Calculated properties

Calculations on V_N–V_B in zincblende BN (charge -1, spin 1/2, about Cs symmetry, nucleus: B with 4 N at 1.52 to 1.59 Å, 1.52 Å from the atom with the most spin, mean of 2 alike) with DD-PBE0 on HSE06 geometries yield an isotropic ¹¹B hyperfine coupling constant of -17.0 MHz, a b(¹¹B) (A∥ = a + 2b) of 2.92 MHz, a ¹¹B quadrupolar coupling constant C_Q of -0.48 MHz and a N↑ − N↓ in the atom's Voronoi cell of -0.004 electrons.